Computed values

WC predicts that Li-site Zn (ZnLi) (9-fold site) in hexagonal trilithium phosphide (+2% biaxial strain in the (0001) plane, 1/54 doping) (remark: doubtful) has a total spin magnetic moment of the cell of 0.000 μ_B and a highest spin magnetic moment among all atomic sites of 0.000 μ_B.

GGA-PBE predicts that the (11-20) surface of MgCd3S2Te2 [R3m] (10.8 Å film) has an electron affinity of 3.88 eV.